Computed values

According to PBEsol on HSE06 geometries, Mo replacing Zr in m-ZrO2 (charge +1, spin 1/2, about C1 symmetry, nucleus: Zr with 7 O at 2.03 to 2.28 Å, 3.32 Å from the atom with the most spin) (remark: hardly checked against measurements for such a metal; the isotropic part lacks core polarization) has an axial ⁹¹Zr hyperfine coupling b (A∥ = a + 2b) of -0.70 MHz.